Calculated properties

Compound & System & Theory & Remark & Result \\
\hline
a-HfO2 slab with 6.7 surface OH per nm² & reaction O-H* + Hf(NMe2)4 → O-Hf(NMe2)3* + HNMe2 (Hf(NMe2)4 = tetrakis(dimethylamido)hafnium) at a full inhibitor layer of (diethylamino)trimethylsilane (bound by SiMe3(NEt2) + H* → SiC3H9* + C4H11N; 2.5 per nm²), supercell area of 1.19 nm² & optB88-vdW//r2SCAN+rVV10 & not checked against measurements; a surface atom is drawn up, over an unknown barrier; one patch of a glass that a learned potential made & reaction energy with the products still adsorbed, referenced to the separated reactants -0.86 eV; net reaction energy with reactants and products at infinite separation -0.39 eV \\
CH3CHCH2* → CH2CHCH2* + H* step on the Si-terminated PtSi(011) slab (axes b < a < c) & - & rev-vdW-DF2 & not checked against measurements & ΔrE for separately adsorbed species -0.04 eV \\
otherwise H-covered Ge(110) & reaction SiCl2(g) → SiCl2* (addition to dangling bonds; the Si atom bridges the two sites) at two bonded surface atoms (bare Ge and bare Ge), 1.36 nm² cell & RPBE//r2SCAN+rVV10 & not checked against measurements & reaction energy relative to the separated reactants -0.72 eV \\
hydroxylated monoclinic ZrO2(-111), with 4.5 bridging OH per nm² & reaction Hf(MeCp)2Me(OMe) → Hf(MeCp)2(OMe)* + Me* (Hf(MeCp)2Me(OMe) = methoxo(methyl)bis(methylcyclopentadienyl)hafnium), 1.33 nm² cell & optB88-vdW//r2SCAN+rVV10 & not checked against measurements & reaction energy with the products still adsorbed, referenced to the separated reactants -1.46 eV \\
reaction CH3N(CH2)CH2O* + O* → CH3N(CH2)CHO* + OH* on the Cu(111) surface & - & RPBE//rev-vdW-DF2 & not checked against measurements & ΔrE for separately adsorbed species -0.93 eV \\
AlF2* dissociation to AlF* + F* at the (211) surface of rhodium & - & r2SCAN+rVV10//rev-vdW-DF2 & this method puts whole depositions too far uphill; the slab's lower magnetic state isn't used & ΔrE for separately adsorbed species 0.25 eV \\
the reaction SiHCl3* → SiCl3* + H* on Co(0001) & - & RPBE//rev-vdW-DF2 & not checked against measurements & ΔrE for separately adsorbed species -1.01 eV \\
breakdown of Al(C2H5)Cl2 already adsorbed on Al/Rh-terminated RhAl(110) into AlCl2* and C2H5* & - & RPBE//rev-vdW-DF2 & this method puts whole depositions too far uphill & ΔrE for separately adsorbed species 0.02 eV \\